{"formula": "CoInAlSe₄", "sg": "I4̄, tetragonal", "xc": "SevenNet-0 (machine-learned potential)", "elastic constant C44 [GPa]": 19.33, "Poisson's ratio (Hill average)": 0.265, "longitudinal speed of sound in a polycrystal [km/s]": 3.182, "transverse speed of sound in a polycrystal [km/s]": 1.800, "elastic Debye temperature [K]": 201.2}
{"formula": "Rh₅AgP", "sg": "P4/mmm, tetragonal", "xc": "PET-OMat-S (machine-learned potential)", "elastic constant C44 [GPa]": 69.80, "Poisson's ratio (Hill average)": 0.326, "longitudinal speed of sound in a polycrystal [km/s]": 5.340, "transverse speed of sound in a polycrystal [km/s]": 2.715, "elastic Debye temperature [K]": 370.3}
{"formula": "MgTlO6I", "sg": "P312", "xc": "DFT (PBEsol)", "elastic constant C44 [GPa]": 38.99, "Poisson's ratio (Hill average)": 0.318, "longitudinal speed of sound in a polycrystal [km/s]": 5.262, "transverse speed of sound in a polycrystal [km/s]": 2.717, "elastic Debye temperature [K]": 393.5}
{"formula": "SrMgAuSi₂", "sg": "I4̄m2, tetragonal", "xc": "MACE-MPA-0 (machine-learned potential)", "elastic constant C44 [GPa]": 47.80, "Poisson's ratio (Hill average)": 0.239, "longitudinal speed of sound in a polycrystal [km/s]": 4.609, "transverse speed of sound in a polycrystal [km/s]": 2.698, "elastic Debye temperature [K]": 324.1}
{"formula": "Zr₄RhCo₃", "sg": "P4/mmm, tetragonal", "xc": "MACE-MPA-0 (machine-learned potential)", "elastic constant C44 [GPa]": 28.89, "Poisson's ratio (Hill average)": 0.391, "longitudinal speed of sound in a polycrystal [km/s]": 4.656, "transverse speed of sound in a polycrystal [km/s]": 1.972, "elastic Debye temperature [K]": 259.5}
{"formula": "SrCuMnGe₂", "sg": "I4̄m2, tetragonal", "xc": "MACE-MPA-0 (machine-learned potential)", "elastic constant C44 [GPa]": 45.19, "Poisson's ratio (Hill average)": 0.245, "longitudinal speed of sound in a polycrystal [km/s]": 4.298, "transverse speed of sound in a polycrystal [km/s]": 2.498, "elastic Debye temperature [K]": 306.1}
{"formula": "CuAg₄Zn₄", "sg": "I4/mmm, tetragonal", "xc": "MACE-MPA-0 (machine-learned potential)", "elastic constant C44 [GPa]": 44.33, "Poisson's ratio (Hill average)": 0.361, "longitudinal speed of sound in a polycrystal [km/s]": 3.675, "transverse speed of sound in a polycrystal [km/s]": 1.714, "elastic Debye temperature [K]": 229.7}
{"formula": "TaHf6", "sg": "I4/mmm", "xc": "PET-MAD-S 1.6 (machine-learned potential)", "elastic constant C44 [GPa]": 66.88, "Poisson's ratio (Hill average)": 0.323, "longitudinal speed of sound in a polycrystal [km/s]": 3.087, "transverse speed of sound in a polycrystal [km/s]": 1.580, "elastic Debye temperature [K]": 188.8}